Calculated properties

When LaNb3O8 (Pmma, no. 51) is calculated with r²SCAN, the volume per atom is 13.2 Å³/atom.
We ran r²SCAN+rVV10 on Ca3SnSe2S2 (P4/mmm, no. 123) and found that its calculated density is 3.88 g/cc, its formation energy with respect to competing phases is 45 meV atom⁻¹ and its cohesive energy per atom is 4.61 eV/atom.